Simulation summary

formula, symmetry, system, functional, remark, result, experiment
PdO2 (palladium dioxide), Pbcn, (110) facet, r²SCAN+rVV10, -, ionization potential 6.84 eV, -
Cu2ZnGeTe4, Pc, "temperature: 600, bands: hse06, carriers: holes, doping: 19", phonons at Γ and the response to a field (r²SCAN+rVV10), -, static relative permittivity supplied to AMSET 14.4; effective polar phonon energy 22 meV, -
HgMgLi2P2, I-42d, -, DFT-r2SCAN, -, calculated density 4.52 g/cm³; ΔE vs. competing phases 32 meV atom⁻¹; atomisation energy per atom 2.64 eV per atom, -
In3GeO6, Cmc21, -, DFT-PBEsol, -, electron-phonon resistivity at 300 K along the direction of highest conductivity 19.48 μΩ-cm; ratio of the resistivity along the least conductive direction to that along the most conductive 1.55; phonon-limited electrical resistivity at 77 K from the Ziman formula 2.12 μΩ-cm; phonon-limited temperature coefficient of resistivity α (300 K) 0.448 % per K; τ_Drude(300 K) 20.7 fs; ħω_p (PBEsol) 3.07 eV, -
SnNH3BrCl, Cm, -, the Bethe-Salpeter equation (on r²SCAN's bands), -, lowest singlet exciton binding energy from the Bethe–Salpeter equation 0.673 eV; E(first bright exciton) − E(S1) 0.000 meV; offset above S1 of the lowest singlet exciton that is not optically dark 0.000 meV; total oscillator strength of the lowest bright exciton 6.54 per nm³; oscillator strength of the first bright exciton along its strongest polarization direction 19.6 per nm³; exciton singlet–triplet splitting 454.9 meV, -
SrO2 (strontium peroxide), Pna21, -, rev-vdW-DF2, -, heat of formation -2.11 eV per atom, SrO2 (I4/mmm): formation enthalpy = -641.42 kJ/mol (298 K)
LiVS2 (lithium vanadium disulfide), C2/m, -, r²SCAN+rVV10, -, magnetic moment 0.00 μ_B/atom, -
BF3 (boron trifluoride), R-3c, -, HSE06+D3, -, magnetic moment 0.00 μ_B/atom, -
CuPdBa, P-6m2, -, r²SCAN+rVV10, -, magnetic moment 0.00 μ_B/atom, -
W2V2BiTbO12, P21, -, Boltzmann equation in r²SCAN+U, without scattering by spins, "κ_lat anisotropy ratio (max/min) at 300 K from BTE calculations using r2SCAN with a Hubbard U correction 1.35; κ_lat along the lowest-conductivity axis (T = 300 K, BTE, r²SCAN+U) 2.02 W/(m·K); r2SCAN+U direction-averaged lattice thermal conductivity κL at 300 K 2.41 W/(m·K)", -
IrScSb, F-43m, spin-orbit: if heavy, "the Boltzmann equation for a metal (on r²SCAN's electron-phonon coupling, with PBEsol's spin-orbit correction)", -, "electron-phonon resistivity ρe-ph at T = 300 K 34.86 μΩ-cm; ρph(300 K) along the best-conducting direction (r2SCAN, SOC-corrected where applicable) 34.86 μΩ-cm; resistivity anisotropy ρ_max/ρ_min (r2SCAN, with any spin-orbit correction) 1.00; r2SCAN electron mean free path at 300 K, including any spin-orbit correction 3.9 nm; r2SCAN Drude scattering time τ of electrons at 300 K, including any SOC correction 8.3 fs; ρ(300 K) for 8 nm × 8 nm wire (r2SCAN, SOC-corrected where applicable) 49.4 μΩ-cm", -
AlCa2Li, Fm-3m, -, DFT-r2SCAN, -, calculated density 1.72 g/cm³; ΔE vs. competing phases -2 meV atom⁻¹; atomisation energy per atom 2.51 eV per atom; electronic DOS g(EF) 0.63 per eV per atom, -